Computed values

formula; space group; case; functional; remark; result
Pb6OTe5; C2/m, No. 12; +1.2% biaxial strain in the (001) plane; GFN1-xTB (tight binding); -; "energy relative to the unstrained cell 4.219 meV/atom; mean in-plane stress, positive in tension 2.108 GPa"
beta-Y2Si2O7; C2/m; +2.25% shear strain between [010] and [100]; PBEsol0; doubtful: it includes the strain energy of another functional's geometry; energy relative to the unstrained cell 1.131 meV/atom
niobia; Pmm2, No. 25; +0.5% biaxial strain in the (010) plane; SevenNet-0 (machine-learned potential); -; "energy relative to the unstrained cell 0.907 meV/atom; mean in-plane stress, positive in tension 2.228 GPa"
cubic SrTiO3; Pm-3m; +1.5% biaxial strain in the (001) plane; PBEsol; -; "energy relative to the unstrained cell 5.846 meV/atom; mean in-plane stress, positive in tension 5.414 GPa"
TiWSi4; Amm2; +1.6% biaxial strain in the (001) plane; SevenNet-0 (machine-learned potential); -; "energy relative to the unstrained cell 4.016 meV/atom; mean in-plane stress, positive in tension 2.727 GPa"
Ag-Cu-Au compound AgCu2Au; P3m1, No. 156; +1.2% biaxial strain in the (10-10) plane; revPBE; doubtful; energy relative to the unstrained cell 1.646 meV/atom
Sr2HfTiO6; Amm2; +4.5% shear strain between [001] and [100]; SevenNet-0 (machine-learned potential); -; "energy relative to the unstrained cell 6.293 meV/atom; shear stress 3.368 GPa"
zinc aluminate spinel; -; +2.4% biaxial strain in the (001) plane, other dimensions held; rigid-ion Morse (force field); -; "energy relative to the unstrained cell 15.25 meV/atom; mean in-plane stress, positive in tension 10.29 GPa"
TiO2-II; Pbcn; -1.5% uniaxial strain along [001]; GFN1-xTB (tight binding); -; "energy relative to the unstrained cell 1.435 meV/atom; uniaxial stress, positive in tension -3.360 GPa"
CdZnSe2; R3m; +4.5% biaxial strain in the (0001) plane; PBEsol; -; "energy relative to the unstrained cell 28.15 meV/atom; mean in-plane stress, positive in tension 3.920 GPa"
cobalt nickel silicide CoNiSi2; Pmn21, No. 31; +1% biaxial strain in the (001) plane; GFN1-xTB (tight binding); -; "energy relative to the unstrained cell 1.985 meV/atom; mean in-plane stress, positive in tension 1.937 GPa"
scandium indium gallium oxide ScIn2GaO6; R3, No. 146; -1.6% uniaxial strain along [11-20]; MACE-MPA-0+D3(BJ) (machine-learned potential); -; "energy relative to the unstrained cell 1.839 meV/atom; uniaxial stress, positive in tension -3.066 GPa"
ordered Mg0.5Zn0.5GeO3; R3, No. 146; +2.4% uniaxial strain along [11-20], other dimensions held; MACE-MPA-0 (machine-learned potential); -; "energy relative to the unstrained cell 5.685 meV/atom; uniaxial stress, positive in tension 7.277 GPa"
MnVNP; Cc, No. 9; +1.6% biaxial strain in the (001) plane; PBEsol; -; "energy relative to the unstrained cell 3.702 meV/atom; mean in-plane stress, positive in tension 3.572 GPa"
HfTiVN3; P3m1; -0.8% biaxial strain in the (10-10) plane; PET-OMat-S (machine-learned potential); -; "energy relative to the unstrained cell 1.816 meV/atom; mean in-plane stress, positive in tension -3.646 GPa"
Sn4Se5S3; Cm; +1% uniaxial strain along [100]; PBE; -; "energy relative to the unstrained cell 0.465 meV/atom; uniaxial stress, positive in tension 0.552 GPa"
SiGe; P63/mmc; -2.4% uniaxial strain along [11-20]; PBEsol; -; "energy relative to the unstrained cell 5.963 meV/atom; uniaxial stress, positive in tension -3.730 GPa"
Sb2Se2Te; -; 2D slab, +1.5% biaxial strain in its plane; r²SCAN; -; "energy relative to the unstrained cell 3.424 meV/atom; mean in-plane stress, positive in tension 1.295 N/m"
Fe-Pt-Ni compound Fe3Pt2Ni3; Pmmm, No. 47; -0.5% biaxial strain in the (010) plane; EAM (force field); -; "energy relative to the unstrained cell 0.239 meV/atom; mean in-plane stress, positive in tension -0.664 GPa"
ordered ZnIn0.5Al1.5O4; R-3m, No. 166; +1.2% shear strain between [1-100] and [0001]; PBEsol; -; "energy relative to the unstrained cell 0.360 meV/atom; shear stress 0.946 GPa"
ZrTiSe4; -; sheet, -1.6% biaxial strain in its plane; LDA; doubtful: it includes the strain energy of another functional's geometry; energy relative to the unstrained cell -11.62 meV/atom
ordered Ba0.5Ca0.5TiO3; Amm2, No. 38; +1% biaxial strain in the (001) plane; rigid-ion Morse (force field); doubtful; "energy relative to the unstrained cell 2.605 meV/atom; mean in-plane stress, positive in tension 3.389 GPa"
ordered AlAs0.75Sb0.25; R3m, No. 160; +3.6% biaxial strain in the (10-10) plane; PET-OMAD-S+D3(BJ) (machine-learned potential); -; "energy relative to the unstrained cell 22.73 meV/atom; mean in-plane stress, positive in tension 4.177 GPa"
MoSSe; -; sheet, -1.5% uniaxial strain in its plane, at right angles to a shortest lattice vector; Stillinger-Weber (force field); -; "energy relative to the unstrained cell 2.075 meV/atom; uniaxial stress, positive in tension -1.480 N/m"